{"formula": "tin substituted on the Al sublattice at the symmetric (101)[010] tilt grain boundary in θ-CuAl2", "case": "number of solute atoms per unit GB area = 4.34 nm⁻²", "xc": "DFT-r2SCAN", "remark": "a lower structure of the clean boundary exists", "shortest Sn-Cu distance [Å]": 2.53, "shortest Sn-Al distance [Å]": 2.98, "Bader charge of the Sn solute [e]": -0.18, "expansion normal to the boundary, relative to the clean one [Å]": 0.25}